Computed values

tetragonal Fr2 H2 Pt1 (space group I4/mmm, #139), Co$_{\mathrm{Pt}}$ center, substitution level 1/5 by PBEsol+SOC (remark: doubtful: the moment doesn't fit the electron count, so bands are partly filled on this k-mesh) -> net spin moment of the cell 1.112 μB, largest spin moment on one atom 1.284 μB, largest orbital moment on one atom, in size 0.324 μB
tetragonal Ba$_3$SiO$_5$ (tribarium silicate) (space group I4/mcm, #140), Cr$_{\mathrm{Si}}$ center, substitution level 1/4 by DFT-r2SCAN -> net spin moment of the cell 2 μB, largest spin moment on one atom 1.563 μB
monoclinic Al2 As5 Ga4 P1 (space group Pm, #6), Va$_{\mathrm{Al}}^{×}$ center (site 2 of 2), periodic cell with 24 atoms by DFT-HSE06 (remark: doubtful) -> net spin moment of the cell 0.250 μB, largest spin moment on one atom 0.078 μB
orthorhombic Ba2 O5 W1 (space group Pnma, #62), Pt$_{\mathrm{W}}$ center, substitution level 1/4 by DFT-PBEsol -> net spin moment of the cell 2 μB, largest spin moment on one atom 0.602 μB